When Sb substituting for Bi in Pt5GaBi in P4/mmm (1 in 4) is calculated with N12 (remark: doubtful: it includes the strain energy of another functional's geometry), the ΔE_sub is -0.89 eV.

When Sb at the W position in TaWS2Se2 in P3m1 (1-in-4 replacement) is calculated with TPSS, the DOS near E_F (about ±0.4 eV) is 0.452 states/eV per atom.

When ordered Zr3.5Ti0.5CoAg3 in I4mm is calculated with MACE-MPA-0 (machine-learned potential), the formation energy is -0.08 eV atom⁻¹.

We ran BEEF-vdW on Pd6NiIn5 in Immm and found that its DOS near E_F (about ±0.4 eV) is 0.519 states/eV per atom.

We ran HSEsol on BaYP2O8 in P-3m1 and found that its DOS near E_F (about ±0.4 eV) is 0.631 states/eV per atom.

We ran HISS on the (010) surface of MgBe2Te3 in Cc (18.9 Å film) and found that its calculated energy gap is 3.02 eV.

When ordered Pd4Se0.5S0.5 in P-4 is calculated with MS0, the calculated energy gap is 0.00 eV.

When SrAu2Sn2 in P-1 is calculated with DFT (PBEsol), the calculated energy gap is 0.00 eV.